DFT results

r2SCAN's bands and phonons, by Fröhlich's formula gives AgRbF2 (Cmcm, No. 63) a Fröhlich coupling constant α of the more strongly coupled carrier (r2SCAN phonons) of 5.4.